hexagonal ZrNi2Zn3 (P6/mmm, #191) was studied in PBEsol, where its N(E) within ~0.4 eV of EF equals 0.582 states/eV per atom.
Within HSE06, the Hf_Sr defect in hexagonal SrPdAu4 (P-6m2, #187) (substitution level 1/6) is found to have a N(E) within ~0.4 eV of EF of 0.310 states/eV per atom.
The v_Ni (q = 0) defect in tetragonal La2RhNiB2N2 (P-4m2, #115) (32-atom supercell) was studied in PBEsol, where its N(E) within ~0.4 eV of EF equals 0.333 states/eV per atom.
Within optPBE-vdW, orthorhombic SrY3In2 (Pmc2_1, #26) is found to have a N(E) within ~0.4 eV of EF of 0.893 states/eV per atom.